First-principles data

1. wolframite-type MgWO₄(010): r²SCAN surface energy 0.7 J/m²
2. Hf4V2O13 [C2/c]: r²SCAN magnetic moment 0.0 μB per atom